DFT results

crystal	space group	case	functional	calculated band gap Eg [eV]
iron(II) telluride	No. 129	in the FeSe lattice	rev-vdW-DF2	0.00